DFT results

## CsCa(N3)3·H2O (space group P-1)
r²SCAN results
bulk modulus: 17 GPa

## rock-salt MgS (space group Fm-3m)
derived from G0W0 from HSE06 results
ΔE$_g$ (G₀W₀ − HSE06): 1.14 eV

## o-P$_2$O$_5$
HSE results
calculated minimum direct band gap: 7.63 eV

## orthorhombic ScKSiO$_4$ (space group Pnma), (010) surface
r²SCAN results
VBM depth below vacuum: 5.62 eV